Computed values

| Crystal | Case | Functional | Remark | Si 2p3/2 core-level binding energy (CLBE, from the surface's pre-adsorption vacuum level, aligned to one measured peak) [eV] | Si 2p3/2 binding energy shift relative to the substrate peak [eV] |
|---|---|---|---|---|---|
| Si(100)-(2×1), with one H on each dimer atom | surface Si atom (bonded to 3 Si, and to Ga of the adsorbate; level with the adsorbate-free surface's top heavy atom) beside the adsorbed product of the step Si-H* + GaMe3 → Si-GaMe2* + CH4, coverage 0.85 per nm² | HSE06 ΔSCF on r2SCAN+rVV10 geometries | its lab check passed, but had no case like this; the product may have lower forms | 103.78 | -0.13 |